Computed values

When Hf on Co's site in Co [Fm-3m] is calculated with GGA-PBEsol (remark: the same calculation in RPBE missed its lab check), the relaxation volume is 8.0 Å³, the slope of the formation energy with tensile biaxial strain in the (111) plane is -174 meV/% and the slope of the formation energy with tensile strain under uniaxial stress along [100] is -32 meV/%.
When substitutional Re on the Al site (Re_{Al}) in sapphire (aluminium oxide) (in its lowest form at each charge) is calculated with r2SCAN meta-GGA (remark: not checked against measurements), the relaxation volume (charge 0) is 8.7 Å³.
We ran DD-r2SCAN on substitutional Be on the Al site adjacent to substitutional Y on the Al site (Be_{Al}–Y_{Al}) in aluminium nitride (AlN) (in its lowest form at each charge) (remark: not checked against measurements) and found that its relaxation volume (charge -1, Fermi level at the valence band top) is 8.8 Å³, its relaxation volume (charge -1, Fermi level at the conduction band bottom) is 1.8 Å³, its slope of the formation energy with tensile biaxial strain in the (001) plane (charge -1, Fermi level at the valence band top) is -374 meV/%, its slope of the formation energy with tensile strain under uniaxial stress along [100] (charge -1, Fermi level at the valence band top, minimum over orientations) is -140 meV/% and its slope of the formation energy with tensile strain under uniaxial stress along [100] (charge -1, Fermi level at the valence band top, maximum over orientations) is -119 meV/%.
When Si vacancy hopping in titanium monosilicide (TiSi) [Pnma] (self-diffusion, axes b < c < a) is calculated with r2SCAN meta-GGA, the relaxation volume (in the lowest state) is -3.4 Å³ and the relaxation volume (at the transition state) is 4.5 Å³.
We ran HSE06 hybrid DFT on interstitial Sb in rhombohedral LaAlO3 [R-3c] (in the lowest form on its migration path) (remark: rough, as the host's stress is far from linear; a rival form or path lies close; not checked against measurements) and found that its relaxation volume (charge +3, Fermi level at the valence band top) is 33.5 Å³ and its relaxation volume (charge +3, Fermi level at the conduction band bottom) is 29.1 Å³.
We ran HSEsol on Ca on Y's site next to Hf on Y's site in cubic Y2O3 [Ia-3] (in its lowest form at each charge) (remark: not checked against measurements) and found that its relaxation volume (charge -1, Fermi level at the valence band top) is -2.7 Å³ and its relaxation volume (charge -1, Fermi level at the conduction band bottom) is -7.0 Å³.
We ran r2SCAN meta-GGA on Cl on C's site next to vanadium (V, which isn't a vacancy) on Si's site in 4H-SiC [P63mc] (in its lowest form at each charge) (remark: not checked against measurements) and found that its relaxation volume (charge +2, Fermi level at the valence band top) is 13.8 Å³, its relaxation volume (charge +2, Fermi level at the conduction band bottom) is 14.5 Å³, its slope of the formation energy with tensile biaxial strain in the (001) plane (charge +2, Fermi level at the valence band top) is -534 meV/% and its slope of the formation energy with tensile strain under uniaxial stress along [100] (charge +2, Fermi level at the valence band top) is -213 meV/%.
We ran r2SCAN meta-GGA on Br bound to the Ta vacancy in tantalum heminitride (Ta₂N) [P3̄1m] (Br next to 7 Ta and 4 N) (remark: rough, from a coarse k-mesh) and found that its relaxation volume is 6.4 Å³.
When substitutional Se on the As site adjacent to a vacancy on the Ga sublattice (Se_{As}–V_{Ga}) in gallium monoarsenide (GaAs) (in its lowest form at each charge) is calculated with HSE06 hybrid DFT, the relaxation volume (charge -1, Fermi level at the valence band top) is -11.2 Å³, the relaxation volume (charge -1, Fermi level at the conduction band bottom) is -30.0 Å³, the slope of the formation energy with tensile biaxial strain in the (001) plane (charge -1, Fermi level at the valence band top, minimum over orientations) is 40 meV/%, the slope of the formation energy with tensile biaxial strain in the (001) plane (charge -1, Fermi level at the valence band top, maximum over orientations) is 67 meV/%, the slope of the formation energy with tensile strain under uniaxial stress along [110] (charge -1, Fermi level at the valence band top, minimum over orientations) is 10 meV/% and the slope of the formation energy with tensile strain under uniaxial stress along [110] (charge -1, Fermi level at the valence band top, maximum over orientations) is 56 meV/%.
We ran HSEsol on substitutional F on the O site adjacent to substitutional Li on the Be site (F_{O}–Li_{Be}) in bromellite (beryllium monoxide) (in its lowest form at each charge) (remark: not checked against measurements) and found that its relaxation volume (charge +1, Fermi level at the valence band top) is 6.2 Å³, its relaxation volume (charge +1, Fermi level at the conduction band bottom) is 14.1 Å³, its slope of the formation energy with tensile biaxial strain in the (001) plane (charge +1, Fermi level at the valence band top) is -137 meV/%, its slope of the formation energy with tensile strain under uniaxial stress along [100] (charge +1, Fermi level at the valence band top, minimum over orientations) is -56 meV/% and its slope of the formation energy with tensile strain under uniaxial stress along [100] (charge +1, Fermi level at the valence band top, maximum over orientations) is -48 meV/%.
When a substitutional Se atom adjacent to the Cl interstitial (Se_{Si}–Clᵢ) in elemental silicon (Si) (in its lowest form at each charge) is calculated with HSE06 hybrid DFT, the relaxation volume (charge +1, Fermi level at the valence band top) is 23.0 Å³, the relaxation volume (charge +1, Fermi level at the conduction band bottom) is 20.2 Å³, the slope of the formation energy with tensile biaxial strain in the (001) plane (charge +1, Fermi level at the valence band top, minimum over orientations) is -200 meV/%, the slope of the formation energy with tensile biaxial strain in the (001) plane (charge +1, Fermi level at the valence band top, maximum over orientations) is -165 meV/%, the slope of the formation energy with tensile strain under uniaxial stress along [110] (charge +1, Fermi level at the valence band top, minimum over orientations) is -207 meV/% and the slope of the formation energy with tensile strain under uniaxial stress along [110] (charge +1, Fermi level at the valence band top, maximum over orientations) is 20 meV/%.
We ran HSE06 hybrid DFT on substitutional Sr on the Hf site adjacent to substitutional Ti on the Hf site (Sr_{Hf}–Ti_{Hf}) in monoclinic hafnium dioxide (in its lowest form at each charge) (remark: not checked against measurements) and found that its relaxation volume (charge -2, Fermi level at the valence band top) is 11.3 Å³, its relaxation volume (charge -2, Fermi level at the conduction band bottom) is 11.2 Å³, its slope of the formation energy with tensile biaxial strain in the (001) plane (charge -2, Fermi level at the valence band top) is -184 meV/% and its slope of the formation energy with tensile strain under uniaxial stress along [100] (charge -2, Fermi level at the valence band top) is -138 meV/%.
We ran r2SCAN meta-GGA on substitutional Sn on the In site adjacent to a vacancy on the In sublattice (Sn_{In}–V_{In}) in CuAu-type GaInAs₂ (an ordered alloy, in its lowest form at each charge) (remark: the spin is unsure; not checked against measurements) and found that its relaxation volume (charge 0) is -23.2 Å³, its slope of the formation energy with tensile biaxial strain in the (001) plane (charge 0) is 161 meV/%, its slope of the formation energy with tensile strain under uniaxial stress along [100] of the tetragonal cell (charge 0, minimum over orientations) is 62 meV/% and its slope of the formation energy with tensile strain under uniaxial stress along [100] of the tetragonal cell (charge 0, maximum over orientations) is 96 meV/%.
When substitutional Sc on the Ga site adjacent to a vacancy on the N sublattice (Sc_{Ga}–V_{N}) in gallium mononitride (GaN) (in its lowest form at each charge) is calculated with HSE06 hybrid DFT (remark: the spin is unsure; not checked against measurements), the relaxation volume (charge -1, Fermi level at the valence band top) is 3.5 Å³, the relaxation volume (charge -1, Fermi level at the conduction band bottom) is -2.6 Å³, the slope of the formation energy with tensile biaxial strain in the (001) plane (charge -1, Fermi level at the valence band top) is -24 meV/%, the slope of the formation energy with tensile strain under uniaxial stress along [100] (charge -1, Fermi level at the valence band top, minimum over orientations) is -39 meV/% and the slope of the formation energy with tensile strain under uniaxial stress along [100] (charge -1, Fermi level at the valence band top, maximum over orientations) is 7 meV/%.
We ran DD-r2SCAN on substitutional Ag on the Zn site adjacent to substitutional N on the O site (Ag_{Zn}–N_{O}) in zinc monoxide (ZnO) (in its lowest form at each charge) (remark: not checked against measurements) and found that its relaxation volume (charge +2, Fermi level at the valence band top) is 23.5 Å³, its relaxation volume (charge +2, Fermi level at the conduction band bottom) is 28.5 Å³, its slope of the formation energy with tensile biaxial strain in the (001) plane (charge +2, Fermi level at the valence band top) is -303 meV/%, its slope of the formation energy with tensile strain under uniaxial stress along [100] (charge +2, Fermi level at the valence band top, minimum over orientations) is -91 meV/% and its slope of the formation energy with tensile strain under uniaxial stress along [100] (charge +2, Fermi level at the valence band top, maximum over orientations) is -67 meV/%.
We ran DD-r2SCAN on a zinc-on-boron substitution in c-boron arsenide (most favourable atomic arrangement for each defect charge) (remark: not checked against measurements) and found that its relaxation volume (charge 0) is 14.3 Å³, its slope of the formation energy with tensile biaxial strain in the (001) plane (charge 0) is -200 meV/%, its slope of the formation energy with tensile strain under uniaxial stress along [110] (charge 0, minimum over orientations) is -125 meV/% and its slope of the formation energy with tensile strain under uniaxial stress along [110] (charge 0, maximum over orientations) is -71 meV/%.